SiH2(NHtBu)2 adsorbed on bare TiN(100), non-dissociative adsorption, θ = 0.56 nm⁻²
functional: r2SCAN+rVV10
shortest bond length between an N atom of the adsorbate and an Ti atom of the surface: 2.39 angstrom
shortest bond length between an H atom of the adsorbate and an Ti atom of the surface: 1.96 angstrom
shortest bond length between an Si atom of the adsorbate and an N atom of the surface: 1.74 angstrom
largest Si-H bond length change, adsorbed minus free molecule: 0.135 angstrom
largest Si-N bond length change, adsorbed minus free molecule: 0.087 angstrom
largest C-N bond length change, adsorbed minus free molecule: 0.031 angstrom